DFT results

When a single W adatom on W(110) with Sn in a quarter of its top layer is calculated with r2SCAN+rVV10 (remark: the added element's arrangement is assumed), the energy change on exchange with a surface atom is -2.580 eV.
We ran r2SCAN+rVV10 on a single Ru adatom on Cu(100) with Sb in a quarter of its top layer (remark: the adatom is metastable, as it's lower once it enters or rearranges the surface; the added element's arrangement is assumed) and found that its energy change on exchange with a surface atom is -2.079 eV.